Computed values

bare GaAs(110), surface Ga atom (bonded to 3 As, and to Cl of the adsorbate; 0.3 Å below the adsorbate-free surface's top heavy atom) beside reacted HCl (split into Cl (on Ga) and H (on As)), coverage 0.74 per nm² | r2SCAN ΔSCF on r2SCAN+rVV10 geometries (remark: its lab check passed, but had no case like this; other products may be lower) | core-level Ga 2p3/2 binding-energy shift (relative to the substrate's own line) -0.26 eV | initial-state part of the Ga 2p3/2 shift (relative to the substrate's own line) -0.62 eV | final-state (screening) part of the Ga 2p3/2 shift (relative to the substrate's own line) 0.36 eV
clean RuAl(110) slab, surface Ru atom (bonded to 6 Al and 4 Ru, and to C of the adsorbate; 0.1 Å above the adsorbate-free surface's top heavy atom) beside reacted SiMe3(OMe) (split into C3H9OSi (on Al and Ru) and CH3 (on Al and Ru)), 1.00 nm⁻² coverage | r2SCAN ΔSCF on r2SCAN+rVV10 geometries (remark: its lab check passed, but had no case like this; its calibration, in a metal, may not carry over; other products may be lower) | core-level Ru 3d5/2 binding energy (from the Fermi level, calibrated to one measured line) 278.79 eV
polar Pca2₁ ZrO2 containing In on 6.25% of cation sites together with compensating O-site vacancies on 1.56% of O sites, single-domain (111) epitaxial film at 0% in-plane biaxial strain, single Zr30In2O63 SQS, 1 ∥ long axis, 3 ∥ polarization defined relative to the fluorite phase | r2SCAN+rVV10 | clamped-ion piezoelectric constant e33 0.61 C/m² | internal-strain part of the piezoelectric constant e33 -2.02 C/m² | clamped-ion elastic constant C33 421 GPa
reaction RuO(dmbd)* → RuO* + dmbd* on Ru(10-15), dmbd: 2,3-dimethylbutadiene | optB88-vdW//rev-vdW-DF2 (remark: this method puts whole depositions too far uphill) | reaction energy (each species adsorbed separately) -0.66 eV
one Y adatom on freestanding monolayer h-BN with a ring vacancy of six atoms whose 6 edge atoms each bear one H | RPBE on r2SCAN+rVV10 geometries (remark: the same calculation in r2SCAN+rVV10 missed its lab check) | binding energy (at its deepest site, against the free atom, positive if bound) 0.36 eV | energy relative to the free atom (at the transition state for passing through) 0.25 eV | energy relative to an adatom on the pristine sheet (at its deepest site) -0.41 eV | energy relative to an adatom on the pristine sheet (at the transition state for passing through) 0.20 eV
gas-phase reaction V(iBu)Cl3 → VCl3 + iBu | a collision-limit estimate on PBE0-D3(BJ) (remark: not checked against measurements) | log10 of an upper bound on the high-pressure rate constant in s⁻¹ (200 °C) 1.8 | log10 of an upper bound on the high-pressure rate constant in s⁻¹ (300 °C) 5.0 | log10 of an upper bound on the high-pressure rate constant in s⁻¹ (400 °C) 7.2
one F atom replacing one O atom in amorphous In-Ga-Zn oxide (In:Ga:Zn atomic ratio 2:1:3), at an O site with original Zn–O bonds of 1.98 and 2.02 Å and In–O bonds of 2.07 and 2.23 Å | HISS (remark: a learned potential made the glass; not checked against measurements; one site in one model; includes a lasting rearrangement of the glass) | transition level below conduction band (+1/-1) -1.09 eV
reaction Ta(N(CH3)2)4(NH)* → Ta(N(CH3)2)4N* + H* on N-terminated ε-TaN(10-11) | r2SCAN+rVV10//rev-vdW-DF2 (remark: this method puts whole depositions too far uphill) | reaction energy (each species adsorbed separately) -1.02 eV
SiH2(NHtBu)2 adsorbed on α-cristobalite SiO2(101) with 2.4 OSiMe3 and 2.4 OH per nm², coverage 0.61 per nm², intact | r2SCAN+rVV10 (remark: not checked against measurements; distant slab atoms move, so it may depend on the cell's size; one of several forms of this termination) | adsorption energy (negative if bound) -0.54 eV
W on In's site with added H near the interface of amorphous Al2O3 on bixbyite In2O3(001), 0.9 Å into the bixbyite In2O3 from interface 1 | HSE06 hybrid DFT (remark: one site in one model) | net spin moment (charge state +1) 1 μB | largest Hirshfeld spin of one atom, on W (charge state +1) 0.78 μB
3C-silicon carbide (space group F-43m), Y atom occupying a C lattice site, charge state +3, off-center Y, free-carrier scattering neglected, defect concentration 1×10²⁰ cm⁻³ | PBEsol (partly with r2SCAN force constants) + T-matrix and Boltzmann transport (remark: the same calculation in r2SCAN missed its lab check on dopants that give free carriers; the defect's scattering is probably a little low; may not be converged in the phonon mesh; from a small supercell, whose images affect the defect strongly) | reduction of the lattice thermal conductivity at 300 K 72 % | added thermal resistivity at 300 K 5.3 m K/kW
interstitial Y in amorphous Ta4N5, largest interstitial voids as initial sites, relaxed, arithmetic mean over sites | r2SCAN meta-GGA (remark: a learned potential made the glass) | Bader charge of Y (at rest) 1.92 e | Bader volume of Y (at rest) 12.8 Å³ | magnetic moment of Y (at rest) 0.0 μB | distance from Y to its nearest atom (at rest) 2.29 Å
single gas-phase pair of neutral Ar and Ti atoms, lowest-energy spin-unrestricted solution found | scalar-relativistic r2SCAN | net number of unpaired spins (0.5 Å apart) 2 | net number of unpaired spins (0.6 Å apart) 2 | net number of unpaired spins (0.7 Å apart) 2 | net number of unpaired spins (0.8 Å apart) 4 | net number of unpaired spins (0.9 Å apart) 4 | net number of unpaired spins (1 Å apart) 4
CaZnSi (space group P63/mmc) | r2SCAN meta-GGA | lattice constant a 4.192 Å | lattice constant c 8.294 Å
CH3CH(ads) → CH3C(ads) + H(ads) on TiN(100) with mixed N/Ti termination | harmonic transition-state theory on optB88-vdW//rev-vdW-DF2 (remark: the same calculation in rev-vdW-DF2 missed its lab check on barriers) | log10 of the forward rate constant in s⁻¹ (200 °C) 4.1 | log10 of the forward rate constant in s⁻¹ (300 °C) 5.7 | log10 of the forward rate constant in s⁻¹ (400 °C) 6.9 | log10 of the backward rate constant in s⁻¹ (300 °C, per site at unit coverages) 10.4
gaseous InF3(thf), name: trifluoro(tetrahydrofuran)indium | ωB97M-V//ωB97X-D3(BJ) | In 5s share of the extra electron's orbital in the fragmented anion 49 % | In 5p share of the extra electron's orbital in the fragmented anion 23 % | F 2p share of the extra electron's orbital in the fragmented anion 22 % | share of the extra electron's orbital in the fragmented anion that lies outside the free atoms' occupied shells 6 % | root-mean-square radius of the extra electron's orbital in the fragmented anion 1.8 Å